Calculated properties

Formula	Case	Theory	Remark	Result
combined attack of HF and H$_3$O⁺ on a SiH(GeH$_3$)(OH)-GeH$_3$ cluster representing SiGe with Si–Ge bond rupture in aqueous medium	3 extra explicit H2O, [preassociated etchant] = 1 M, associative mechanism	LC-ωPBE-D3(BJ)/SMD//B3LYP-D4	this method missed its lab check	ΔG$_{RC}$ relative to isolated reactants (T = 25 °C) 20.0 kJ mol⁻¹; Gibbs free energy of the first transition state (Si-F bond formation and 2 H transfers) relative to the separated reactants at 25 °C 43.0 kJ mol⁻¹; ΔG of the adduct intermediate with respect to the separate reactants at 25 °C 21.6 kJ mol⁻¹; Gibbs free energy of TS2 (Si–Ge bond cleavage with 2 H transfers) relative to the separated reactants at 25 °C 110.3 kJ mol⁻¹; Gibbs free energy change from the separated reactants to the product complex at 25 °C -78.7 kJ mol⁻¹
aqueous cleavage of the Si-O bond of SiH(CH$_3$)$_2$-OSiH$_3$ (a cluster model of a silylated oxide or low-k film) by acid hydrolysis with H$_3$O⁺	3 added explicit waters, c(etchant) = 1 mol/L, along the associative path	DLPNO-CCSD(T)/CBS//B3LYP-D4 plus ωB97M-V/SMD solvation	this method missed its lab check; probably too high, as the hydronium must stay beside the bond	ΔG$_{RC}$ relative to isolated reactants (T = 25 °C) 44.5 kJ mol⁻¹; ΔG of the adduct intermediate with respect to the separate reactants at 25 °C 90.3 kJ mol⁻¹; Gibbs free energy change from the separated reactants to the product complex at 25 °C 55.2 kJ mol⁻¹
aqueous-phase scission of the aluminum–oxygen bond in Al(OH)$_2$(H$_2$O)-OAl(OH)$_2$(H$_2$O) (a molecular model for Al$_2$O$_3$) by HBr	direct mechanism with no adduct intermediate, 3 additional explicit waters, preformed etchant complex at 1 mol/L	LC-ωPBE-D3(BJ)/SMD//B3LYP-D4	this method missed its lab check; includes the metal's uptake of water; the metal may hold too few waters; forms with a further bridge, which can be much lower, were left out	ΔG$_{RC}$ relative to isolated reactants (T = 25 °C) -45.0 kJ mol⁻¹; Gibbs free energy change from the separated reactants to the product complex at 25 °C -16.0 kJ mol⁻¹
aqueous cleavage of the In-O bond of In(OH)2(H2O)-OSn(OH)3 (a cluster model of an oxide of In, Ga, Zn or Sn, such as IGZO or ITO) by H2O2 (keeping its O-O bond)	explicit solvation by 3 further H2O, 1 mol dm⁻³ etchant, mechanism in which the metal first coordinates the new ligand	ωB97M-V/C-PCM//B3LYP-D4	this method missed its lab check; includes the metal's uptake of water; the metal may hold too few waters; forms with a further bridge, which can be much lower, were left out	ΔG$_{RC}$ relative to isolated reactants (T = 25 °C) -102.4 kJ mol⁻¹; relative Gibbs energy ΔG of the intermediate (bond uncleaved, incoming non-water group bound to the metal, 25 °C, separated reactants as zero) -101.9 kJ mol⁻¹; G(TS2) − G(separated reactants) for the In–O bond-breaking step at 25 °C -52.7 kJ mol⁻¹; Gibbs free energy change from the separated reactants to the product complex at 25 °C -60.2 kJ mol⁻¹
aluminum–oxygen bond rupture by the combined action of HF and H$_3$O⁺ in water for the Al(OH)$_2$(H$_2$O)–OSi(OH)$_3$ cluster representing aluminum silicate	microsolvated by 3 additional H2O, c(preassociated etchant) = 1 mol/L, entering ligand first adds to the metal center	LC-ωPBE-D3(BJ)/SMD//B3LYP-D4	this method missed its lab check; includes the metal's uptake of water; the metal may hold too few waters; forms with a further bridge, which can be much lower, were left out	ΔG$_{RC}$ relative to isolated reactants (T = 25 °C) -61.4 kJ mol⁻¹; free energy of the third transition state (Al-O bond breaking) with respect to the isolated reactants at 25 °C -27.8 kJ mol⁻¹
SiF$_3$-C$_2$H$_5$ cluster (modelling a low-k film, as deposited or after a plasma) undergoing H$_3$O⁺-assisted hydrolysis of its Si-C bond in water	3 added explicit waters, c(etchant) = 1 mol/L, along the associative path	ωB97M-V/SMD//B3LYP-D4	this method missed its lab check; probably too high, as the hydronium must stay beside the bond	ΔG$_{RC}$ relative to isolated reactants (T = 25 °C) 35.5 kJ mol⁻¹; ΔG of the adduct intermediate with respect to the separate reactants at 25 °C 66.7 kJ mol⁻¹; Gibbs energy of the second transition state relative to the separated reactants (Si-O forms, Si-C breaks and 3 H transfers, 25 °C) 182.2 kJ/mol; Gibbs free energy change from the separated reactants to the product complex at 25 °C -31.1 kJ mol⁻¹
aqueous oxidation of the Ge-Si bond in GeH$_2$(OH)-SiH$_3$, a cluster model of SiGe, by peracetic acid with HF	stepwise oxidation mechanism, with 3 additional explicit waters, etchant as a preformed complex at 1 M	ωB97M-V/C-PCM//B3LYP-D4	this method missed its lab check	ΔG$_{RC}$ relative to isolated reactants (T = 25 °C) 20.7 kJ mol⁻¹; free energy of the Si–O bond-forming transition state TS1 relative to the isolated reactants at 25 °C 97.5 kJ mol⁻¹; relative Gibbs energy of the intermediate (bond unbroken, 25 °C, separated reactants = 0) 61.8 kJ mol⁻¹; Gibbs energy of the second transition state relative to the separated reactants (Ge-O forms, Ge-Si breaks, O-O breaks and 3 H transfers, 25 °C) 89.8 kJ/mol; Gibbs free energy change from the separated reactants to the product complex at 25 °C -435.5 kJ mol⁻¹
aqueous cleavage of the Si-Ge bond of SiH-Ge at a corner of a ten-atom cage cut from silicon and capped with H, as on a (111) face, with Si elsewhere (a cluster model of SiGe) by F⁻	3 added explicit waters, c(etchant) = 1 mol/L, along the associative path	PBE0-D3(BJ)/SMD//B3LYP-D4	this method missed its lab check	ΔG$_{RC}$ relative to isolated reactants (T = 25 °C) 31.0 kJ mol⁻¹; free energy of the Si–F bond-forming transition state TS1 relative to the isolated reactants at 25 °C 59.4 kJ mol⁻¹; free-energy difference at 25 °C (first intermediate, an adduct, minus separated reactants) 49.0 kJ mol⁻¹; relative free energy of the bond-cleaved second intermediate bearing a new group on its center (25 °C, sum of isolated reactants set to zero) 75.6 kJ mol⁻¹; relative free energy ΔG of the bond-cleaved intermediate Int3 bearing a new group on the centre at 25 °C (separated reactants taken as zero) 93.8 kJ mol⁻¹; ΔG(TS4) vs. separated reactants (H transfer, 25 °C) 106.5 kJ mol⁻¹